Measurements on BP (phase not stated) find a formation enthalpy of -27.6 kcal/mol (298 K, crystalline, fluorine bomb calorimetry). We ran PBE+D3(BJ) on BP (boron phosphide) (space group Fmm2) and found that its formation energy per atom is 0.02 eV/atom.
We ran r2SCAN on CeCdCuO4 (space group I4mm) and found that its mean atomic volume is 12.5 Å³/atom.
When MgAg₂SiSe₄ (space group I-4) is calculated with MACE-MPA-0 (machine-learned potential), the lowest Γ-point phonon frequency excluding acoustic modes (imaginary reported as negative) is 18.59 cm-1.
We ran PBEsol on Li₄Mg₂SiSn (space group Cmm2) (+1% uniaxial deformation along [001]) and found that its lattice parameter a is 9.164 Å, its lattice parameter b is 9.157 Å, its lattice constant c is 6.621 Å, its D_calc is 2.668 g/cc, its mean nearest-neighbour (NN) spacing is 2.711 Å and its smallest first-neighbour distance of silicon is 2.765 Å.